[PBEsol] B2 CsI(110) surface, 12.7 Å film: mean distance to the nearest neighbour = 3.864 Å, distance between the film's outermost nuclei = 9.561 Å, shortest distance between two atoms = 3.844 Å
[r2SCAN+rVV10] YSc2In2N5(010) surface (space group Imm2), 4.6 Å film: surface energy = 1.23 J/m²
[r2SCAN] delafossite LaCuO2 (space group R-3m), under -1.5% of biaxial strain in the (0001) plane (on the ordered crystal's own axes): calculated widest gap near the Fermi level = 2.831 eV, calculated gap between filled and empty levels = 2.831 eV
[PBE] TiHfCN(110) surface (space group P4/mmm), 8.9 Å film: surface energy = 1.43 J/m²
[rev-vdW-DF2] WMoSe2Te2 (space group P-6m2), tantalum on the molybdenum site, 1 in 4: lattice constant a = 3.411 Å, lattice constant c = 13.70 Å, mean distance from the doped site to its 6 nearest neighbours = 2.757 Å, change in volume per atom = 0.571 %
[SevenNet-l3i5 (machine-learned potential)] MoGeSi(110) surface (space group I4mm), 4.6 Å film: surface energy = 1.18 J/m²
[PBEsol] wurtzite AlAs (space group P63mc), neutral As interstitial, 36-atom cell, Al-rich: formation energy = 3.55 eV
[PBE] Cd, (111) slab, about 13 Å thick: work function = 4.02 eV
[LDA] SnSTe (space group P3m1), sheet, 1 layer (remark: doubtful): work function = 5.03 eV
[LAK] beta-cristobalite SiO2 (space group I-42d), hydrogen on the oxygen site, 1 in 16: net spin moment of the cell = 1 μB, largest spin moment on one atom = 0.209 μB
[PBE] MgZnSi2P3N (space group P1): volume = 17.5 Å³ per atom
[PBEsol] 1T-PtTe2, bromine on the tellurium site, 1 in 18: density of states within about 0.4 eV of the Fermi level = 0.394 states/eV per atom